DFT-LDA predicts that δ-AuSn in P63/mmc has a D_calc of 11.94 g/cc, a decomposition energy (negative if stable) of -45 meV per atom and a density of states at the Fermi energy of 0.33 per eV per atom. As measured, it has a density of 11.833 g/cm³ (287.8 K, specific gravity of alloy at this composition).

r2SCAN meta-GGA predicts that Ag₂Pd₆S in No. 225 has a D_calc of 10.20 g/cc, a decomposition energy (negative if stable) of -10 meV per atom, an atomisation energy per atom of 3.86 eV per atom and a density of states at the Fermi energy of 0.30 per eV per atom.

r²SCAN+rVV10 predicts that ScAu in Pm-3m has a D_calc of 10.49 g/cc, a decomposition energy (negative if stable) of -53 meV per atom, an atomisation energy per atom of 4.83 eV per atom and a density of states at the Fermi energy of 0.58 per eV per atom.

r²SCAN+rVV10 predicts that GaS2 in P-1 has a D_calc of 3.34 g/cc, a decomposition energy (negative if stable) of 118 meV per atom and an atomisation energy per atom of 3.62 eV per atom.

r²SCAN+rVV10 predicts that InSbSn in No. 156 has a D_calc of 6.83 g/cc, a decomposition energy (negative if stable) of 110 meV per atom, an atomisation energy per atom of 2.99 eV per atom and a density of states at the Fermi energy of 0.36 per eV per atom.

r²SCAN+U predicts that Cu₂Li₃O₁₆W₄ in No. 1 has a D_calc of 6.88 g/cc and a decomposition energy (negative if stable) of 56 meV per atom.

r²SCAN+rVV10 predicts that NiSc₂ in No. 227 has a D_calc of 4.54 g/cc, a decomposition energy (negative if stable) of 12 meV per atom, an atomisation energy per atom of 4.76 eV per atom and a density of states at the Fermi energy of 0.83 per eV per atom.

r²SCAN+rVV10 gives Ga2BiAs in I-42d a D_calc of 6.60 g/cc, a decomposition energy (negative if stable) of 33 meV per atom, an atomisation energy per atom of 3.10 eV per atom and a density of states at the Fermi energy of 0.00 per eV per atom.

r2SCAN meta-GGA gives Ga₅Mg₂ in No. 139 a D_calc of 5.09 g/cc, a decomposition energy (negative if stable) of -10 meV per atom, an atomisation energy per atom of 2.65 eV per atom and a density of states at the Fermi energy of 0.23 per eV per atom.

r2SCAN meta-GGA gives 4H-CSi in No. 186 a D_calc of 3.23 g/cc and a decomposition energy (negative if stable) of -296 meV per atom. Experimentally, it has a density of 3.2 g/cm³ (4H).

r²SCAN+rVV10 predicts that AsBiHg in No. 160 has a D_calc of 9.11 g/cc, a decomposition energy (negative if stable) of 104 meV per atom, an atomisation energy per atom of 2.04 eV per atom and a density of states at the Fermi energy of 0.171 per eV per atom.

r2SCAN meta-GGA predicts that BaO₁₀Si₃Y₂ in No. 11 has a D_calc of 4.27 g/cc, a decomposition energy (negative if stable) of -9 meV per atom and an atomisation energy per atom of 6.73 eV per atom.

r2SCAN meta-GGA predicts that Na₆O₂₄ScSi₆Ta₃ in No. 1 has a D_calc of 4.14 g/cc, a decomposition energy (negative if stable) of 31 meV per atom and an atomisation energy per atom of 6.18 eV per atom.

r2SCAN meta-GGA predicts that MnSn2O6 in P42/mnm has a D_calc of 6.44 g/cc, a decomposition energy (negative if stable) of 44 meV per atom and an atomisation energy per atom of 4.82 eV per atom.

r2SCAN meta-GGA gives AlCaPt in No. 62 a D_calc of 7.29 g/cc, a decomposition energy (negative if stable) of -17 meV per atom, an atomisation energy per atom of 4.82 eV per atom and a density of states at the Fermi energy of 0.42 per eV per atom.

r2SCAN meta-GGA gives FeSi₂ in No. 64 a D_calc of 5.08 g/cc, a decomposition energy (negative if stable) of -98 meV per atom and an atomisation energy per atom of 4.95 eV per atom. In experiments on it, the density is 4.74 g/cm³.